DFT results

Formula	Method	Remark	Result
lone cobalt atom on a free-standing one-layer 1H-MoSe2 membrane with a small pore of two neighbouring missing Se columns	rev-vdW-DF2 on r2SCAN+rVV10 geometries	the same calculation in r2SCAN+rVV10 missed its lab check; the path didn't fully converge	E_TS − E_free atom for penetration through the sheet -3.47 eV; energy of the penetration transition state referenced to the adatom on the pristine sheet -1.14 eV
one C atom on free-standing monolayer 1H-WSe2 with one Se vacancy in the upper face	r2SCAN+rVV10	r2SCAN+rVV10 missed the one such barrier measured; bonds of the sheet break open	TS energy for crossing the sheet (free-atom reference) -2.39 eV